compound & space group & case & theory & net magnetic moment μ [μB/atom] \\
\hline
FePt$_{2}$Ni & P4/mmm & +2.25% [110]/[001] shear strain & r2SCAN & 1.29 \\